First-principles data

We ran SevenNet-0 (machine-learned potential) on the point defect Al_Ge (site 1 of 2) in GeSi2N4 (#6) (1 in 4) and found that its substitution energy is -1.5 eV.

We ran PBE on a (0001) film of MgTiO3 (about 9 Å thick, with Si for the outermost Ti) and found that its ionization energy is 7.2 eV.

When the (100) facet of monoclinic AlNbO4 (#12) (17.4 Å film) is calculated with HSE06@PBE, the computed smallest direct gap is 5.325 eV.

When Mn2Fe2Co10NiPd (I4/mmm) is calculated with PBEsol, the net moment is 1.3 μB/atom.

When Ga3Al2P2As3 (#160) is calculated with PBE, the lattice constant a is 3.993 Å, the lattice constant c is 48.89 Å, the density is 4.057 g/cm³, the mean distance to the nearest neighbour is 2.430 Å and the shortest distance between two atoms is 2.392 Å.

When Cl substituting for S in Y4P2S3 (P-6m2) (1 in 9) is calculated with PBEsol (remark: doubtful: it includes the strain energy of another functional's geometry), the substitution energy is 0.0 eV.

We ran LDA on the (100) facet of Ga3N2As (#44) (5.1 Å film) and found that its electron affinity is 4.5 eV.

We ran PBE on the (110) facet of MnCoPd2 (#47) (6.7 Å film) and found that its net moment is 1.7 μB/atom.

When the (100) facet of tetragonal perovskite SrHfO3 (5.8 Å film) is calculated with PBE, the mean distance to the nearest neighbour is 2.101 Å, the distance between the film's outermost nuclei is 4.753 Å and the shortest distance between two atoms is 1.935 Å.

When a (001) film of TiC (about 9 Å thick, with Zr for the outermost Ti) is calculated with PW91, the work function is 3.6 eV.

We ran MACE-MPA-0 (machine-learned potential) on the neutral point defect v_Ga (site 2 of 3) in InGa3Al2Sb6 (#156) (36-atom cell, from the pure elements) and found that its defect formation energy is 1.6 eV.

When the neutral point defect P_Zn in HgZn2Sn3P6 (#115) (24-atom cell) is calculated with PBE, the mean outward shift of the defect site's first shell of neighbours is 0.013 Å and the largest shift of a host atom is 0.349 Å.

When a (110) film of HgS (about 10 Å thick, with Te for the outermost S) is calculated with LDA (remark: doubtful: the gap is so narrow that the bands may be crossed or inverted), the computed band gap is 0.1 eV.

We ran r2SCAN+rVV10 on the point defect Cu_Pd in PdNiAuAg (#8) (25% Cu) (remark: doubtful) and found that its density of states within about 0.4 eV of the Fermi level is 0.627 states/eV per atom and its spin polarisation near the Fermi level is -51.89 %.

When the (010) surface of diaspore (HAlO2) (Pnma) (4.3 Å film) is calculated with PBE, the electron affinity is 4.6 eV.

When 1T-PtSe2 (#164) is calculated with PBEsol, the density of states within about 0.2 eV of the Fermi level is 0.249 states/eV per atom and the mean Fermi velocity is 4.865 10⁵ m/s.